{"formula": "O-covered Ti(0001) prepared by dosing 3 L of O₂ at 350 K", "xc": "PET-MAD (a learned potential)", "adsorption energy of the last O atoms [eV]": -6.80, "mean O adsorption energy [eV]": -7.15}
{"formula": "Te hopping along As(for O)-Si⁴⁺-CH2(for O) in amorphous SiO2, model E (around 31: Si-O-Si 120° and 120°)", "xc": "HSE06", "formation energy relative to the atom in crystalline Si [eV]": -1.74, "energy change in the hop [eV]": 1.56, "migration barrier [eV]": 3.54}
{"formula": "Rh Σ9(221) GB with Cl segregated to both the expanded and the compressed substitutional site", "xc": "PET-MAD (a learned potential)", "segregation energy per defect [eV]": -1.58, "boundary energy [J/m²]": -1.21, "excess volume [Å]": 1.64}
{"formula": "Se impurity occupying Si site 10 in the amorphous Ti₀.₅₀Si₀.₅₀ contact film on Si (sample 8, neighbouring atoms: 7 Ti and 2 Si)", "xc": "PET-MAD (a learned potential, unrelaxed)", "segregation energy from the bulk [eV]": -1.15}
{"formula": "P_Si at the a-Ti₀.₅₀Si₀.₅₀/Si contact (plane 3, site 4, 4 Si neighbours, sample 14)", "xc": "PET-MAD (a learned potential, unrelaxed)", "segregation energy from the bulk [eV]": -0.254}
{"formula": "sample 3 of Si₀.₅Ge₀.₅ contacted by amorphous Ni₀.₅₀(Si,Ge)0.50 with the Si atom at site 1 of plane 5 (adjacent to 2 Ge and 2 Si) replaced by In", "xc": "r²SCAN (VASP, relaxed, k points: 4, spin orbit: False)", "segregation energy from the bulk [eV]": -0.0715, "shift of the electron barrier [eV]": 0.226, "volume added by the dopant [Å³]": 8.50}
{"formula": "S hop via Si(0)–Si(II)–CH₂ (CH₂ substituting for O) in Si(110)/SiO₂ interface model H (entry 20, Si–Si = 2.40 Å, Si–O–Si = 129°) at a strain of +3.0%", "xc": "HSE06 (CP2K, on a learned potential's structure)", "energy change in the hop [eV]": 1.19, "migration barrier [eV]": 4.28}
{"formula": "Cu Σ11(113) with C_i at GB site 1 and C_Cu at the loose GB site (cell ×3)", "xc": "r²SCAN (CP2K, on a learned potential's structure)", "specific resistance [fΩ m²]": 0.6207}